- KLiMgTe2 (No. 156): vdW-DF3-opt2 electron effective mass m* 0.21 m_0
- La2AuGe (Fm-3m): HSE06 hybrid DFT (remark: without LO-TO splitting) highest phonon wavenumber at q = 0 (without LO–TO splitting) 117 cm-1
- AgIn3 (No. 123): PBEsol+D3(BJ) average Fermi velocity 10.24 10⁵ m/s
- Ca2AgAl7 (No. 115): r²SCAN+SOC DOS within ~0.2 eV of EF 0.177 states/eV per atom
- Sn3PtS6Se2 (P3m1), +2.4% uniaxial strain along [11-20]: PET-OMat-S+D3(BJ) (machine-learned potential) lowest q = 0 optical phonon frequency ν_opt (minus sign if imaginary) 16.42 cm-1
- lithium indate (No. 166): DFT (PBEsol) E_form -1.81 eV per atom
- Ir2Ni (No. 164), uniaxial strain ∥ [11-20]: -1%: r2SCAN meta-GGA average volume per atom 13.1 Å^3/atom
- Y3As2 (No. 166): PET-OMat-S (machine-learned potential) (remark: without LO-TO splitting) highest phonon wavenumber at q = 0 (without LO–TO splitting) 204 cm-1